Calculated properties

When a (010)-oriented surface of orthorhombic hafnium digermanide (HfGe2) (Cmcm, orthorhombic) (22.1 Å thick layer) is calculated with PBE, the density of states within about 0.2 eV of the Fermi level is 0.294 states/eV per atom.
When hexagonal Ni2AsI (11-20) (P-6m2, hexagonal) (7.5 Å thick layer) is calculated with PBEsol, the density of states within about 0.2 eV of the Fermi level is 0.636 states/eV per atom.
We ran r2SCAN on orthorhombic ThNi (100) (Pnma, orthorhombic) (20.8 Å thick layer) and found that its density of states within about 0.2 eV of the Fermi level is 0.889 states/eV per atom.
When tetragonal Zr2Ni (I4/mcm, tetragonal) is calculated with PBE, the density of states within about 0.2 eV of the Fermi level is 1.020 states/eV per atom.
We ran PBEsol on rocksalt lanthanum monosulfide (001) (14.5 Å thick layer) and found that its density of states within about 0.2 eV of the Fermi level is 0.440 states/eV per atom.
We ran LDA on orthorhombic CoNi2Si6 (001) (Immm, orthorhombic) (17.0 Å thick layer) and found that its density of states within about 0.2 eV of the Fermi level is 0.169 states/eV per atom.
We ran PBE on orthorhombic HfZrN (010) (Cmmm, orthorhombic) (3.8 Å thick layer) and found that its density of states within about 0.2 eV of the Fermi level is 0.906 states/eV per atom.
When hexagonal TaMoCN (P-6m2, hexagonal) is calculated with LDA, the density of states within about 0.2 eV of the Fermi level is 0.483 states/eV per atom and the mean Fermi velocity is 4.956 10⁵ m/s.
When tetragonal WNbSi4 (001) (I41/amd, tetragonal) (12.0 Å thick layer) is calculated with PBEsol, the density of states within about 0.2 eV of the Fermi level is 0.440 states/eV per atom.
When orthorhombic SrAg2 (Imma, orthorhombic) is calculated with RPBE, the density of states within about 0.2 eV of the Fermi level is 0.363 states/eV per atom.
When WC-type chromium monocarbide (11-20) (8.0 Å thick layer) is calculated with PW91 (remark: doubtful), the density of states within about 0.2 eV of the Fermi level is 0.659 states/eV per atom.
When orthorhombic TiVSi4 (110) (F222, orthorhombic) (8.1 Å thick layer) is calculated with PBE, the density of states within about 0.2 eV of the Fermi level is 0.670 states/eV per atom.